First-principles data

Q: What does r2SCAN give for In4GaP5 (C2)?
A: The magnetic moment is 0.0 μB/atom.